First-principles data

Within r2SCAN+rVV10, the reaction Hf-O + CH3OH → Hf-OCH3 + H-O of one molecule with one Hf-O bond in HfO2 in the amorphous state (for one 2.4 Å bond chosen for a low-energy transition state, attacked Hf bonded to 6 O, leaving O bonded to 4 Hf at 88°, 122° and 132° to that bond) (remark: a learned potential made the glass) is found to have a theoretical HOMO–LUMO gap at Γ of the initial molecule-free cell of 4.54 eV and a theoretical HOMO–LUMO gap of the reactant-complex cell at Γ of 4.50 eV.
Within PBE0-D3(BJ) on r2SCAN+rVV10 geometries, the reaction Si-F + H2O → Si-OH + HF of one molecule with one Si-F bond in fluorinated silicate glass (SiOF) containing 7 at.% F (Si36F8O68 cell) (one 1.58 Å bond sampled as typical, leaving F initially bonded to 1 Si, attacked Si lying 1.58 Å from its F neighbour and 1.60, 1.62 and 1.62 Å from its three O neighbours) (remark: the glass is a bond-switching model) is found to have a theoretical HOMO–LUMO gap at Γ of the initial molecule-free cell of 8.41 eV, a theoretical HOMO–LUMO gap of the reactant-complex cell at Γ of 7.52 eV, a theoretical zone-center band gap of the transition-state supercell of 8.24 eV and a theoretical Γ-point band gap of the product supercell of 8.40 eV.
Within r2SCAN+rVV10, the reaction Si-N + H2S → Si-SH + H-N of one molecule with one Si-N bond in hydrogenated amorphous silicon carbonitride (SiCN:H) with 39% H (modelled as Si36N22C28H54) (at one 1.71 Å bond picked for a low transition state, with the attacked Si bonded to 4 N, and the leaving N to 1 H and 2 Si at angles of 112° and 127° to the bond) (remark: the glass is a bond-switching model) is found to have a theoretical HOMO–LUMO gap at Γ of the initial molecule-free cell of 3.89 eV and a theoretical HOMO–LUMO gap of the reactant-complex cell at Γ of 3.92 eV.
Within r2SCAN+rVV10, the reaction Si-O + HF → Si-F + H-O of one molecule with one Si-O bond in Si28B6P4O75 glass (a borophosphosilicate with Si, B and P in the atomic proportions 14:3:2) (single site chosen for a low-energy product: bond length 1.61 Å, Si under attack bound to 4 O, departing O bound to 1 B and 1 Si with a bond angle of 130°) (remark: the glass is a bond-switching model) is found to have a theoretical HOMO–LUMO gap at Γ of the initial molecule-free cell of 5.71 eV, a theoretical HOMO–LUMO gap of the reactant-complex cell at Γ of 5.74 eV, a theoretical zone-center band gap of the transition-state supercell of 5.67 eV and a theoretical Γ-point band gap of the product supercell of 5.64 eV.
Within PBE0-D3(BJ) on r2SCAN+rVV10 geometries, the reaction Si-N + HBr → Si-Br + H-N of one molecule with one Si-N bond in hydrogenated amorphous silicon nitride (SiN:H) with 20% H (modelled as Si44N62H26) (at one 1.74 Å bond picked as typical, with the attacked Si bonded to 4 N, and the leaving N to 3 Si at angles of 116° and 126° to the bond) (remark: the glass is a bond-switching model; the molecule splits at another bond first) is found to have a theoretical Γ-point band gap of the product supercell of 6.03 eV.
Within PBE0-D3(BJ) on r2SCAN+rVV10 geometries, the reaction Si-N + NH3 → Si-NH2 + H-N of one molecule with one Si-N bond in Si40O40N18C10H14 model of amorphous SiOCN with 11 at.% hydrogen (attack at Si bearing 1 O and 3 N, one 1.77 Å bond chosen as representative, leaving N attached to 3 Si with its other bonds 119° and 122° from it) (remark: the glass is a bond-switching model) is found to have a theoretical HOMO–LUMO gap at Γ of the initial molecule-free cell of 6.46 eV, a theoretical HOMO–LUMO gap of the reactant-complex cell at Γ of 6.54 eV and a theoretical Γ-point band gap of the product supercell of 6.26 eV.
Within PBE0-D3(BJ) on r2SCAN+rVV10 geometries, the reaction Si-N + H2O → Si-OH + H-N of one molecule with one Si-N bond in Si52N56H16 supercell representing Si-rich amorphous SiN:H with 13 at% H (at one 1.73 Å bond picked as typical, with the attacked Si bonded to 1 H, 2 N and 1 Si, and the leaving N to 3 Si at angles of 108° and 127° to the bond) (remark: the glass is a bond-switching model; the attacked bond doesn't fully break) is found to have a theoretical zone-center band gap of the transition-state supercell of 3.88 eV and a theoretical Γ-point band gap of the product supercell of 3.84 eV.
The reaction Si-N + HF → Si-F + H-N of one molecule with one Si-N bond in Si2N2O in the amorphous state (for one 1.76 Å bond chosen to give a low-energy product, with 2 O plus 2 N around the Si under attack and 3 Si around the leaving N, at 116° and 130° to the bond) was studied in PBE0-D3(BJ) on r2SCAN+rVV10 geometries (remark: a learned potential made the glass), where its theoretical HOMO–LUMO gap at Γ of the initial molecule-free cell equals 5.38 eV.